Simulation summary

Calculations on the YCl₂ + Br⁻ channel of DEA to gaseous YCl₂Br with B2GP-PLYP-D3(BJ)//ωB97X-D3(BJ) (remark: not checked against measurements) yield a thermochemical threshold energy at 0 K of 1.38 eV.

With r²SCAN-D4//ωB97X-D3(BJ), we obtain for gaseous ReOF2 (name: difluorooxorhenium) (remark: not checked against measurements; a ground state's spin is unsure) an adiabatic ionization energy of 9.44 eV, an adiabatic electron affinity of 1.55 eV and an anion vertical detachment energy of 2.38 eV.

With LAK on r²SCAN geometries, we obtain for an In atom (bonded to 6 O at 2.07 to 2.31 Å) (the lower in coupling of 2 such) in indium zinc oxide (amorphous, 1 In per 1 Zn) (defect-free, melt-quenched sample 2) (remark: such values missed their lab check, which had only other elements; a learned potential made the glass; the sign means little, as η is near 1) a quadrupole coupling C_Q of ¹¹⁵In of -221 MHz.

With r²SCAN with HSE06 band edges + a polaron self-interaction correction, we obtain for aluminum substituting for silicon (AlSi) in α-quartz SiO₂ (P3₂21) (remark: this method missed its lab check on levels) a zero phonon line (electron capture at charge 0) of 5.25 eV, a relaxation energy (electron capture at charge 0) of 1.41 eV, a mean phonon energy (electron capture at charge 0) of 90 meV, a lower bound on the Huang Rhys factor (electron capture at charge 0) of 15.6, a classical barrier to nonradiative capture (electron capture at charge 0) of 2.61 eV and an emission width at 300 K (electron capture at charge 0) of 0.87 eV.

With transition-state theory on rev-vdW-DF2//r²SCAN+rVV10, we obtain for the reaction Mg(C5H5)2(g) + H* → MgC5H5* + C5H6(g) (exchange with a surface group; the molecule's C atom bonds to the surface group's H atom, and the rest of the molecule stays on the surface) at a surface N adatom on H-terminated Al₀.₂₅Ga₀.₇₅N(0001)-(2×2) with N adatoms (cell cross-section 1.04 nm² parallel to the surface) (remark: not checked against measurements; a higher saddle may lie on the way; one random arrangement of the alloy; the products lie above the transition state; the saddle covers only a later part of the step) a log10 of the rate constant of crossing the barrier in s⁻¹ (from the start of the path, 700 °C) of 7.1, a log10 of the rate constant of crossing the barrier in s⁻¹ (from the start of the path, 900 °C) of 8.1 and a log10 of the rate constant of crossing the barrier in s⁻¹ (from the start of the path, 1100 °C) of 8.8.

With HSE06, we obtain for a vacancy of S in free-standing monolayer MoSSe (Janus 2H) (remark: may be a broken-symmetry spin state; such sites, shapes and spins missed their lab check) a net spin moment (charge -1) of 1 μB.

Calculations on the aqueous cleavage of the Si-O bond of Si(OH)2-O in the ring Si(OH)2O(Si(OH)2O)3 (a cluster model of SiO2) by HF with H3O⁺ (3 further explicit waters, etchant at 1 mol/L, its parts already together, associative path) with PBE0-D3(BJ)/SMD//B3LYP-D4 (remark: this method missed its lab check) yield a Gibbs energy barrier at 25 °C (largest rise from the reactants or any minimum reached first) of 45.7 kJ/mol and a log10 of the Eyring rate per bond in s⁻¹ (25 °C, 1 mol/L of preassociated etchant) of 4.8.

With HSE06 on r²SCAN geometries, we obtain for an O atom (neighbours Zn at 1.87 Å (which has 4 O), Zn at 1.97 Å (4 O), In at 2.03 Å (5 O); 3.18 Å from the defect) at an O vacancy (charge +2; the missing O was bonded to 2 In and 2 Zn; nearest metals In at 2.0 Å, In at 2.2 Å, Zn at 2.7 Å, Zn at 3.2 Å and Zn at 3.7 Å) in amorphous phase of In-Ga-Zn-O with 1:3:2 cation stoichiometry (remark: such values missed their lab check; a learned potential made the glass) a quadrupole coupling C_Q of ¹⁷O of -3.77 MHz and a field-gradient asymmetry η of 0.83.